First-principles data

crystal; symmetry; system; functional; calculated E_gap [eV]; experimental value
V2ReS6; Cm; +0.75% uniaxial strain along [010]; r2SCAN+D3(BJ); 0.00; -
ordered TiTe0.5Se0.5; P-6m2; on the lattice of Zr2TeSe; BEEF-vdW; 0.00; -
ZrNbSe3Te; Pm; -3% biaxial strain in the (001) plane; hybrid DFT (HSE06); 0.00; -
2H-ZnS; -; +3% biaxial strain in the (11-20) plane, other dimensions held; hybrid DFT (HSE06); 2.99; unstrained ZnS (2H, P63mc): band gap 3.91 eV (2 K, gap at Gamma)
C12H4Cl4S4; P21/c; at 3 GPa; HSE06+D3(BJ); 3.18; -
SrZnBiF; P4/nmm; +1.5% biaxial strain in the (001) plane, other dimensions held; hybrid DFT (HSE06); 0.37; -
Ta4AuC2As; P-6m2; -0.8% biaxial strain in the (0001) plane; r2SCAN+rVV10; 0.00; -
Ru3Pd3Al5Sn; Cmm2; on the lattice of Ru3Pd3Al5Ga; MS-PBEl; 0.00; -
Cu2NiSn3; Cmmm; -; hybrid DFT (HSE06); 0.00; -
MnFe4Pd2Ni; P4/mmm; +2.4% uniaxial strain along [100], other dimensions held; TPSS; 0.00; -
VTi2NbO8; Cmm2; -; optB88-vdW; 0.00; -
MgIn2SnN4; Pmm2; -; optB88-vdW; 0.00; -
In3Al3P2As4; P3m1; -; hybrid DFT (HSE06); 1.38; -
Ti2MoWAg6Al6; Fmmm; +2.4% uniaxial strain along [010], other dimensions held; DFT-LDA; 0.00; -
LaAuSTe; R-3m; -; vdW-DF-cx; 0.00; -
FeSc2Si2; P4/mbm; -; DFT (PBEsol); 0.00; -